DFT results

r2SCAN+rVV10 predicts that BiMgSrF in P4/nmm has an effective mass of electrons of 0.28 mₑ.

r2SCAN meta-GGA predicts that ferroelectric RbH2PO4 in Fdd2 has an effective mass of electrons of 0.51 mₑ.

r2SCAN meta-GGA gives ScMgRhSn in F-43m an effective mass of electrons of 0.88 mₑ.

r2SCAN+rVV10 predicts that BiAuNa2 in Cmcm has an effective mass of electrons of 0.21 mₑ.

r2SCAN+rVV10 predicts that Sc2Te3 in Fdd2 has an effective mass of electrons of 0.90 mₑ.

r2SCAN+U predicts that CrLa2BaO5 in Immm has an effective mass of electrons of 0.92 mₑ.

r2SCAN+rVV10 gives CsOH in P2_1/m an effective mass of electrons of 0.39 mₑ.

r2SCAN+rVV10 gives Cs4Rb3NaCl8 in R-3m an effective mass of electrons of 0.44 mₑ.

r2SCAN meta-GGA gives ReNa2K3O6 in C2/m an effective mass of electrons of 1.70 mₑ.

r2SCAN+rVV10 gives BeN2H6F2 in P2_1/c an effective mass of electrons of 0.57 mₑ.

r2SCAN meta-GGA gives RuAgF6 in F-43m an effective mass of electrons of 8.10 mₑ.

r2SCAN+rVV10 predicts that PuLiCsTe3 in Cmcm has an effective mass of electrons of 4.10 mₑ.

r2SCAN+rVV10 predicts that Ba3WP4 in Pbca has an effective mass of electrons of 1.80 mₑ.

r2SCAN+rVV10 gives AcH2I in P-3m1 an effective mass of electrons of 0.86 mₑ.

r2SCAN meta-GGA predicts that Fe2TlS3 in P2_1/m has an effective mass of electrons of 9.10 mₑ.

r2SCAN meta-GGA predicts that BiAgF4 in P4/mmm has an effective mass of electrons of 0.51 mₑ.

r2SCAN+rVV10 gives Mg2Cs3GeBr9 in P-3m1 an effective mass of electrons of 0.35 mₑ.

r2SCAN meta-GGA predicts that Y2ZnO4 in C2/m has an effective mass of electrons of 0.59 mₑ.

r2SCAN+rVV10 predicts that C15H14N4O5 in P-1 has an effective mass of electrons of 7.30 mₑ.

r2SCAN meta-GGA predicts that AgLi2Na3Cl6 in C2/m has an effective mass of electrons of 0.47 mₑ.

r2SCAN+rVV10 predicts that CuLaCaTe3 in Cmcm has an effective mass of electrons of 0.69 mₑ.

r2SCAN+rVV10 predicts that PtSrBr4 in I-4m2 has an effective mass of electrons of 0.66 mₑ.

r2SCAN meta-GGA gives ZnAgLiF4 in Imma an effective mass of electrons of 0.59 mₑ.

r2SCAN+rVV10 gives Ce3OsI3 in P21/m an effective mass of electrons of 1.40 mₑ.

r2SCAN meta-GGA gives double perovskite DyBa2SbO6 an effective mass of electrons of 0.41 mₑ.

r2SCAN+rVV10 predicts that NaOH·4H2O in C2 has an effective mass of electrons of 0.54 mₑ.

r2SCAN meta-GGA predicts that AuYGeS3 in Cmcm has an effective mass of electrons of 0.45 mₑ.

r2SCAN+U gives Ba3NiRu2O9 in P63/mmc an effective mass of electrons of 10.00 mₑ.

r2SCAN+U gives TiInF6 in P-1 an effective mass of electrons of 3.30 mₑ.

r2SCAN+rVV10 predicts that C3H10BF4N in P2_1/m has an effective mass of electrons of 1.10 mₑ.

r2SCAN meta-GGA predicts that MgSnP2O8 in C2/m has an effective mass of electrons of 0.59 mₑ.

r2SCAN+U predicts that Ni2Sr3O5 in Immm has an effective mass of electrons of 0.84 mₑ.